According to r²SCAN's bands fitted to HSE06's (with spin-orbit coupling), MoTe2 (molybdenum ditelluride) (space group R3m, rhombohedral) has a band gap of the bands used, in HSE06 with spin-orbit coupling of 0.87 eV.
According to r²SCAN's bands fitted to HSE06's (with spin-orbit coupling), SbSe2 (space group Cmc21, orthorhombic) has a band gap of the bands used, in HSE06 with spin-orbit coupling of 0.71 eV.